Calculations on AlCoIrNi (#47) with MS-PBEl yield a net magnetic moment μ of 0.48 μB per atom. With r2SCAN, we obtain for Rh2Co3Ni (C2/m) (-1% uniaxial strain along [001]) a net magnetic moment μ of 1.38 μB per atom.